First-principles data

crystal  theory  remark  WF_eff [eV]  vacuum work function of the separated metal slab [eV]  unrelaxed work of separation [J/m²]
SiO2 covered by NbPd  r2SCAN meta-GGA  a learned potential made the glass  4.338  4.317  0.759